Simulation summary

According to r2SCAN + spin-orbit coupling, electrons in CuInTeS (space group Cc, no. 9) (remark: The undoped crystal's own electrons and holes change the coefficient by 10 μV/K or more up to 10¹⁸ per cm³ at 600 K and up to 10¹⁸ at 900 K, and the second set's often at heavier doping and lower temperature too. Those values hang on the gap, and on giving electrons and holes the same relaxation time. r2SCAN usually makes a gap too narrow. HSE06 gives these bands a gap of 1.00 eV) has a highest power factor over relaxation time (with a coefficient of at least 100 microvolt per K, 300 K) of 1.1 ×10¹⁰ W/(m K² s) and a highest power factor over relaxation time (with a coefficient of at least 100 microvolt per K, 600 K) of 3.0 ×10¹⁰ W/(m K² s).

According to HSE06 + spin-orbit coupling, electrons in Mg2TaN3 (space group Cmc21) has a highest power factor over relaxation time (300 K) of 7.4 ×10¹⁰ W/(m K² s), a highest power factor over relaxation time (600 K) of 22 ×10¹⁰ W/(m K² s) and a highest power factor over relaxation time (900 K) of 35 ×10¹⁰ W/(m K² s).